| Compound | System | Method | Mean distance from H to 2 F neighbours (for the defect's H) [Å] | Distance H···F (to the nearest acceptor that the defect's H faces) [Å] |
|---|---|---|---|---|
| cubic CaF2 | interstitial hydrogen atom, charge +1, D2h symmetry | PBEsol at r2SCAN's lattice | 1.132 | 1.133 |